formula & space group & functional & remark & mixing energy relative to Hf₂PTe₂ and Hf₂AsTe₂ in the R3̄m structure [meV atom⁻¹] \\
\hline
Hf₄AsPTe₄ & C2/m & HISS & doubtful: it includes the strain energy of another functional's geometry & 1.142 \\